First-principles data

| crystal | space group | system | functional | remark | result |
|---|---|---|---|---|---|
| hydroxylated α-cristobalite SiO2(101) with 4.9 single silanols per nm² | - | reaction O-GaMe2* + O3 → O-GaMe(CH2-OOOH)* (oxidant's insertion; following O-H* + GaMe3 → O-GaMe2* + CH4; the grafted Ga is bonded to one O and one OH of the surface), cell cross-section 1.63 nm² parallel to the surface | transition-state theory on r²SCAN+rVV10 | not checked against measurements; one determinant describes ozone poorly | log10 of the number of barrier crossings per second per free site from the gas at 1 Torr, 100 °C -0.5; log10 of the number of barrier crossings per second per free site from the gas at 1 Torr, 200 °C 0.0; log10 of the number of barrier crossings per second per free site from the gas at 1 Torr, 300 °C 0.3; log10 of the number of barrier crossings per second per free site from the gas at 1 Torr, 400 °C 0.6 |
| diamond cubic Si | Fd-3m | interstitial Ge, net spin 0 μB at charge +2 and 1 μB at charge +1 | r2SCAN | one charge is never the lowest (negative U); such energies were too low in their lab check | Franck-Condon photoionization energy for electron release from charge +1 0.42 eV; Eem for hole capture at q = +1 (vertical, if radiative) 0.35 eV |
| amorphous InGaZnO4 (cooled at 3 K/ps) | - | Ga atom (bonded to 4 O; 3.76 Å from the defect) at an O vacancy (charge 0; the missing O was bonded to 2 In, 1 Ga and 1 Zn; nearest metals Zn at 1.5 Å, In at 1.9 Å, Ga at 2.1 Å, In at 3.0 Å and Ga at 3.6 Å) | r2SCAN | such values missed their lab check; a learned potential made the glass; includes a lasting rearrangement of the glass; the sign means little, as η is near 1 | C_Q(⁷¹Ga) -12.1 MHz; asymmetry parameter η of the electric field gradient tensor 0.94 |
| wz-ZnO with a cation-site Cd concentration of 25% | - | (0001) film, +2% epitaxial strain, one Zn36Cd12O48 SQS supercell | PBEsol | not checked against measurements | lattice parameter a 3.387 Å; lattice parameter c 5.197 Å |